compound & case & functional & remark & ΔE vs. 0.875 SrTiO$_{3}$ (perovskite) + 0.125 SrSnO$_{3}$ (perovskite) [meV per formula unit] \\
\hline
perovskite cell of 8 SrTiO$_{3}$ units with 1 of its titanium atoms replaced by tin & stress-free & r2SCAN+rVV10 & not checked against measurements & 20.2 \\